crystal & symmetry & method & result \\
\hline
hexagonal CdTe (cadmium telluride) & P6$_{4}$22 & r2SCAN+rVV10 & net magnetization 0.00 Bohr magnetons per atom \\
cubic MgTe (magnesium telluride) & Pm$\bar{3}$n & r2SCAN+rVV10 & G-modulus 7 GPa; modulus of elasticity in tension 19 GPa \\
triclinic Li$_{2}$SrCr$_{2}$Se$_{5}$ & P$\bar{1}$ & DFT (r2SCAN) & atomic volume 21.5 Å^3/atom \\
YZn2MoO6 & R-3m & DFT (r2SCAN) & calculated density 5.78 g/cm³; decomposition energy ΔE$_{d}$ (compound minus competing phases) 225 meV atom⁻¹; atomisation energy per atom 5.17 eV atom⁻¹; electronic density of states at the Fermi level N(E$_{F}$) 0.20 per eV per atom \\